Computed values

Calculations on tetragonal Fe2VCSn [P4/mmm] with PBEsol (remark: not the ground state) yield a cell volume per atom of 11.8 Å^3/atom.